- Ga8As7P (F-43m), P 2p3/2 level: HSE06 core-level binding energy referenced to the VBM 128.36 eV
- stannite Cu2ZnSiTe4, Cu 2p level, reference: copper, in space group 225: r2SCAN core-level binding energy referenced to the VBM 932.85 eV, XPS binding energy shift 0.15 eV, initial-state BE shift -0.72 eV, final-state contribution to the CLS 0.87 eV
- karrooite (MgTi2O5) (Cmcm), Mg 2p3/2 core level: HSE06 core-level binding energy referenced to the VBM 46.41 eV
- SrGa4O7 (C2/c), O 1s level: HSE06 core-level binding energy referenced to the VBM 527.19 eV
- Sr3CaO4 (Cmmm), Sr 3d5/2 level: HSE06 core-level binding energy referenced to the VBM 129.14 eV
- MgCd2Se2S (Cmc2_1), S 2p level, reference: 2H-TaS2, in space group 194: r2SCAN core-level binding energy referenced to the VBM 160.54 eV, XPS binding energy shift -0.27 eV, initial-state BE shift -1.09 eV, final-state contribution to the CLS 0.82 eV
- orthorhombic perovskite yttrium scandate, O 1s level, reference: IrO2, in space group 136: r2SCAN core-level binding energy referenced to the VBM 527.55 eV, XPS binding energy shift -2.45 eV, initial-state BE shift -4.03 eV, final-state contribution to the CLS 1.58 eV
- ZrGeO4 (I41/a), O 1s core level: HSE06 core-level binding energy referenced to the VBM 526.88 eV
- boron carbide (Cm), C 1s level, reference: graphite, in space group 194: r2SCAN core-level binding energy referenced to the VBM 282.44 eV, XPS binding energy shift -1.96 eV, initial-state BE shift -2.09 eV, final-state contribution to the CLS 0.13 eV
- BaSr3Ti4O12 (I4mm), Ti 2p3/2 level: HSE06 core-level binding energy referenced to the VBM 455.51 eV
- GaAlO3 (R32), Ga 2p3/2 level: HSE06 core-level binding energy referenced to the VBM 1111.82 eV
- α-aluminum fluoride, Al 2p level, reference: aluminium, in space group 225: r2SCAN core-level binding energy referenced to the VBM 71.96 eV, XPS binding energy shift -0.74 eV, initial-state BE shift -4.42 eV, final-state contribution to the CLS 3.69 eV
- LiNbO3-type ZnGeO3 (R3c), Zn 2p core level, reference: zinc, in space group 194: r2SCAN core-level binding energy referenced to the VBM 1019.70 eV, XPS binding energy shift -2.10 eV, initial-state BE shift -4.32 eV, final-state contribution to the CLS 2.22 eV
- ordered inverse spinel zinc orthostannate (P4_122), Zn 2p level, reference: zinc, in space group 194: r2SCAN core-level binding energy referenced to the VBM 1019.63 eV, XPS binding energy shift -2.17 eV, initial-state BE shift -4.37 eV, final-state contribution to the CLS 2.19 eV
- Gd2TiO5 (Pnma), O 1s core level, reference: IrO2, in space group 136: r2SCAN core-level binding energy referenced to the VBM 527.70 eV, XPS binding energy shift -2.30 eV, initial-state BE shift -3.66 eV, final-state contribution to the CLS 1.37 eV
- orthorhombic calcium zirconate (Pnma), O 1s level, reference: IrO2, in space group 136: r2SCAN core-level binding energy referenced to the VBM 527.38 eV, XPS binding energy shift -2.62 eV, initial-state BE shift -4.18 eV, final-state contribution to the CLS 1.56 eV